First-principles data

BiLiO3 (R-3, no. 148), neutral interstitial lithium (Li_i), relative to the pure elements, supercell of 40 atoms / PBEsol / defect formation energy -2.55 eV
ordered CaInSb0.25As0.75 (R3m, no. 160), neutral vacant arsenic site (Va_As), relative to the pure elements, supercell of 24 atoms / PBE (remark: doubtful: it includes the strain energy of another functional's geometry) / defect formation energy 2.09 eV
TiMo3S4Se4 (Pmm2), neutral Mo vacancy (site 1 of 3), 24-atom cell, from the pure elements / r2SCAN+rVV10 / defect formation energy 2.90 eV
ordered Sc0.5Ga0.5N (Cm, no. 8), neutral oxygen interstitial (O_i), +1% biaxial (11-20) strain, 32-atom supercell, elemental reference states / SevenNet-0 (machine-learned potential) / defect formation energy -0.30 eV
Ga2PSb (P-4m2), neutral Ga-on-P antisite, 32-atom cell, from the pure elements / PBE / defect formation energy 1.27 eV
ordered Sn0.5Si0.5O2 (Cmmm, no. 65), neutral vacant oxygen site (Va_O) (3-fold site), in-plane biaxial strain of +0.8%, (001)-oriented ({001} in the tetragonal setting), supercell size 24 atoms, elemental reference states / PBEsol / defect formation energy 3.76 eV
AlIr (P3m1, no. 156), neutral vacant iridium site (Va_Ir) (site 1 of 4), in-plane strain: -3% biaxial, plane: (0001), cell size: 32 atoms, μ_Ir at the Ir-rich limit / BLYP (remark: doubtful: it includes the strain energy of another functional's geometry) / defect formation energy 0.23 eV
ordered Ge0.4Si0.6C (P3m1, no. 156), neutral antisite carbon on the germanium sublattice (C_Ge) (site 1 of 2), relative to the pure elements, supercell of 40 atoms / MACE-MPA-0 (machine-learned potential) / defect formation energy 2.60 eV